Computed values

- orthorhombic CaTe2O5 (space group Pbcn): r2SCAN meta-GGA net moment 0.00 μB per atom
- tetragonal Gd2LuMg2Si3O11N (space group I-4): HSE06 hybrid DFT computed band gap 3.79 eV
- monoclinic K5Mo2O8(OH)·H2O (space group P2_1/m): r2SCAN meta-GGA density 2.63 g/cm³, energy above competing phases 29 meV/atom, cohesive energy 4.51 eV/atom
- tetragonal BaTa2O6 (space group P4/m): r2SCAN meta-GGA volume 13.9 Å³ per atom
- tetragonal CsSr2LaMg8Al8N16 (space group I4/m), (310) surface plane: r2SCAN meta-GGA ionization potential 2.37 eV
- monoclinic Cs2SnTe3 (space group C2/m): r2SCAN meta-GGA energy of formation -0.89 eV per atom
- cubic Mg3As2 (space group Ia-3): r2SCAN+rVV10 energy of formation -0.78 eV per atom [observed: formation enthalpy -421 kJ/mol, or -0.873 eV/atom (cubic)]
- trigonal ZrCoBi2 (space group P3m1): r2SCAN meta-GGA energy of formation -0.15 eV per atom
- Cd4TeSe3 (space group P-43m), (110) surface: r2SCAN+rVV10 semilocal electron affinity 4.82 eV, semilocal ionisation energy 5.81 eV
- tetragonal La2Co2Si2I (space group I4/mmm): a learned potential, on slabs that it relaxed and DFT didn't mean surface energy of the equilibrium shape, from slabs that a learned potential relaxed and DFT didn't 0.54 J/m², share of the equilibrium shape on its main form of face, from slabs that a learned potential relaxed and DFT didn't 69 %, flatness of the equilibrium shape, from slabs that a learned potential relaxed and DFT didn't 4.73, elongation of the equilibrium shape, from slabs that a learned potential relaxed and DFT didn't 1, sphericity of the equilibrium shape, from slabs that a learned potential relaxed and DFT didn't 0.64
- tetragonal ThMgAsN (space group P4/nmm): r2SCAN meta-GGA bulk modulus 77 GPa
- tetragonal PbO (space group I4_1/a), (001) surface plane: r2SCAN meta-GGA surface energy 0.33 J/m²